Calculated properties

r2SCAN+rVV10 predicts that the band of the symmetric Hf-O stretch of O bonded to C and Hf (mixed with the O-C stretch of CH3 bonded to O; one mode per cell) at the reacting site before the step O-Hf(OMe)3* + H2O → O-Hf(OH)(OMe)2* + MeOH (earlier: Hf(OMe)4 monomer binds at O-H and loses OMe as MeOH) on α-cristobalite SiO<sub>2</sub>(101) surface with 4.9 single silanol groups per nm² (1.6 nm² cell) (remark: not checked against measurements; less sure, as it couples to atoms that were held) has an out-of-plane IR intensity per cell of 20 km/mol.
rev-vdW-DF2 predicts that the band of the rock of GeH2 bonded to Ge (mixed with the wag of H bonded to Ge and Si; rock of GeH2 bonded to two Ge; one mode per cell) at the reacting site after the step Ge2H6(g) → Ge2H5* + H* (at the two atoms of one dimer (bare Si and bare Ge)) on silicon (001) (clean, 2x1 reconstruction) (2.4 nm² cell) (remark: not checked against measurements; the product may have lower forms) has an out-of-plane IR intensity per cell of 0.1 km/mol.
r2SCAN+rVV10 gives the band of the antisymmetric C-H stretch of CH3 bonded to N (the lower in wavenumber of 2 such; 4 modes per cell) at the reacting site after the step Ti(NMe2)4 → Ti(NMe2)3* + NMe2* on O/Ru(0001) at θ = 1/4 ML, hcp hollow sites, (2×2) (1.0 nm² cell) (remark: not checked against measurements; the product may have lower forms) an out-of-plane IR intensity per cell of 20 km/mol.